gaseous CF2ClI, name: chlorodifluoroiodomethane by G0W0@ωB97X-D3(BJ)//ωB97X-D3(BJ) (remark: not checked against measurements) → negative of the energy of occupied level 10 relative to vacuum, counted from the highest, degenerate levels grouped 20.1 eV, negative of the energy of occupied level 11 relative to vacuum, counted from the highest, degenerate levels grouped 22.1 eV, negative of the energy of occupied level 12 relative to vacuum, counted from the highest, degenerate levels grouped 23.5 eV, negative of the energy of occupied level 13 relative to vacuum, counted from the highest, degenerate levels grouped 27.4 eV, negative of the energy of occupied level 14 relative to vacuum, counted from the highest, degenerate levels grouped 38.6 eV, negative of the energy of occupied level 15 relative to vacuum, counted from the highest, degenerate levels grouped 40.4 eV
gaseous SiBr2I2, name: dibromodiiodosilane by G0W0@ωB97X-D3(BJ)//ωB97X-D3(BJ) (remark: not checked against measurements) → negative of the energy of occupied level 10 relative to vacuum, counted from the highest, degenerate levels grouped 21.5 eV, negative of the energy of occupied level 11 relative to vacuum, counted from the highest, degenerate levels grouped 22.2 eV, negative of the energy of occupied level 12 relative to vacuum, counted from the highest, degenerate levels grouped 24.6 eV, negative of the energy of occupied level 13 relative to vacuum, counted from the highest, degenerate levels grouped 25.2 eV
gaseous SeMe(iPr), name: isopropyl(methyl)selenium by G0W0@ωB97X-D3(BJ)//ωB97X-D3(BJ) (remark: not checked against measurements) → negative of the energy of occupied level 10 relative to vacuum, counted from the highest, degenerate levels grouped 20.5 eV, negative of the energy of occupied level 11 relative to vacuum, counted from the highest, degenerate levels grouped 22.5 eV, negative of the energy of occupied level 12 relative to vacuum, counted from the highest, degenerate levels grouped 23.5 eV, negative of the energy of occupied level 13 relative to vacuum, counted from the highest, degenerate levels grouped 25.4 eV